Calculated properties

Within r²SCAN, wollastonite (CaSiO3) (P-1) is found to have a density ρ of 2.91 g cm⁻³, a decomposition energy (negative if stable) of -28 meV atom⁻¹ and a cohesive energy of the solid of 6.33 eV per atom. When it is measured, the density is 2.8 g/cm³ (wollastonite, triclinic, specific gravity).
Within r2SCAN+rVV10, orthorhombic Cs<sub>2</sub>Hg<sub>2</sub>BiSb (Imm2, no. 44) is found to have a density ρ of 6.79 g cm⁻³, a decomposition energy (negative if stable) of 5 meV atom⁻¹, a cohesive energy of the solid of 1.84 eV per atom and a Fermi-level density of states of 0.05 per eV per atom.
hexagonal CeRh<sub>6</sub>Si<sub>4</sub> (P-6m2, no. 187) was studied in PBEsol, where its density ρ equals 9.16 g cm⁻³ and its Fermi-level density of states equals 0.42 per eV per atom.
Within r²SCAN, cubic perovskite KPaO<sub>3</sub> is found to have a density ρ of 6.39 g cm⁻³ and a cohesive energy of the solid of 6.52 eV per atom.
Within r²SCAN, tetragonal MgPdAg<sub>2</sub> (P4/mmm, no. 123) is found to have a density ρ of 8.75 g cm⁻³, a decomposition energy (negative if stable) of 41 meV atom⁻¹, a cohesive energy of the solid of 3.21 eV per atom and a Fermi-level density of states of 0.24 per eV per atom.
Within r²SCAN, cubic Ra<sub>2</sub>AuHg (Fm-3m, no. 225) is found to have a density ρ of 9.58 g cm⁻³, a decomposition energy (negative if stable) of 63 meV atom⁻¹, a cohesive energy of the solid of 2.25 eV per atom and a Fermi-level density of states of 0.95 per eV per atom.
Within r²SCAN, tetragonal LuNiP (I4<sub>1</sub>md, no. 109) is found to have a density ρ of 9.20 g cm⁻³, a decomposition energy (negative if stable) of 11 meV atom⁻¹, a cohesive energy of the solid of 5.40 eV per atom and a Fermi-level density of states of 0.46 per eV per atom.
ZrCuSi2 (P4/nmm) was studied in r²SCAN, where its density ρ equals 5.66 g cm⁻³, its decomposition energy (negative if stable) equals 23 meV atom⁻¹, its cohesive energy of the solid equals 5.27 eV per atom and its Fermi-level density of states equals 0.36 per eV per atom.
monoclinic Ba<sub>3</sub>In<sub>2</sub>P<sub>4</sub> (C2/c, no. 15) was studied in r2SCAN+rVV10, where its density ρ equals 4.72 g cm⁻³, its decomposition energy (negative if stable) equals -24 meV atom⁻¹ and its cohesive energy of the solid equals 3.93 eV per atom.
Within r²SCAN, trigonal Li<sub>3</sub>Pd<sub>2</sub>H (P-3m1, no. 164) is found to have a density ρ of 5.49 g cm⁻³, a decomposition energy (negative if stable) of 14 meV atom⁻¹, a cohesive energy of the solid of 2.96 eV per atom and a Fermi-level density of states of 0.18 per eV per atom.
Within r²SCAN, Ga3AsP2 (Imm2) is found to have a density ρ of 4.55 g cm⁻³, a decomposition energy (negative if stable) of 4 meV atom⁻¹ and a cohesive energy of the solid of 3.52 eV per atom.
rhombohedral MgZr<sub>3</sub>Fe<sub>8</sub> (R3m, no. 160) was studied in r²SCAN, where its density ρ equals 7.06 g cm⁻³, its decomposition energy (negative if stable) equals 27 meV atom⁻¹, its cohesive energy of the solid equals 4.80 eV per atom and its Fermi-level density of states equals 0.49 per eV per atom.
Within r²SCAN, zinc-blende InSb (F-43m) is found to have a density ρ of 5.58 g cm⁻³, a decomposition energy (negative if stable) of -233 meV atom⁻¹, a cohesive energy of the solid of 2.72 eV per atom and a Fermi-level density of states of 0.00 per eV per atom. As measured, it has a density of 5.78 g/cm³ (300 K) and a cohesive energy of 538 kJ/mol (zincblende, heat of atomization at 298 K, from thermochemical data).
Within r2SCAN+rVV10, monoclinic Nb<sub>2</sub>Te<sub>6</sub>I (P2<sub>1</sub>/c, no. 14) is found to have a density ρ of 6.37 g cm⁻³, a decomposition energy (negative if stable) of -4 meV atom⁻¹ and a cohesive energy of the solid of 3.79 eV per atom.
orthorhombic LuIrAl (Pnma, no. 62) was studied in r²SCAN, where its density ρ equals 11.97 g cm⁻³, its decomposition energy (negative if stable) equals -22 meV atom⁻¹, its cohesive energy of the solid equals 6.07 eV per atom and its Fermi-level density of states equals 0.49 per eV per atom.
rhombohedral thorium dichloride (R-3m, no. 166) was studied in rev-vdW-DF2, where its density ρ equals 6.48 g cm⁻³, its decomposition energy (negative if stable) equals 19 meV atom⁻¹ and its Fermi-level density of states equals 0.46 per eV per atom.